DFT results

| formula | case | method | a-axis lattice constant [Å] | cell length b [Å] | ⟨dNN⟩ [Å] | geometric thickness (center to center of the outermost atoms) [Å] |
|---|---|---|---|---|---|---|
| AgCuPtZn | (110)-oriented film, with a thickness of about 9 Å, orientation given in the ordered crystal's own axes | DFT (PBEsol) | 4.699 | 5.398 | 2.595 | 6.983 |